GGA-PBEsol gives Al1 B4 N5 (space group I$\bar{4}$) ((001) plane strained biaxially by +3%) (remark: without LO-TO splitting) a highest Γ-point phonon frequency of 990 cm-1.

GGA-PBEsol gives NbRuSi (space group P4/nmm) (remark: without LO-TO splitting) a highest Γ-point phonon frequency of 382 cm-1.